According to rVV10, Pt1 Se1 Te1 in P-3m1 (-2.25% axial strain in the [1-100] direction) (remark: without LO-TO splitting) has an ω_max(Γ) of 193 cm⁻¹.